Computed values

When HfCuAl2 (P4/mmm) is calculated with r2SCAN, the ΔHf is -0.39 eV per atom. We ran r2SCAN on Co3Si (Pmmn) and found that its ΔHf is -0.16 eV per atom. When triclinic SbI3Br2Cl6 (P-1, #2) is calculated with r2SCAN+rVV10, the ΔHf is -0.53 eV per atom. When trigonal Rb2GdTbTe4 (P-3m1, #164) is calculated with r2SCAN+rVV10, the ΔHf is -1.64 eV per atom.